First-principles data

Compound & System & Method & Remark & dNN(W–Be) at q = 0 [angstrom] & dNN(W–Be) at q = -2 [angstrom] & dNN(W–Be) at q = -4 [angstrom] \\
\hline
bromellite (beryllium monoxide) & W interstitial defect (W_i) & DD-RSH-CAM & this charge state isn't settled & 2.09 & 2.07 & 1.98 \\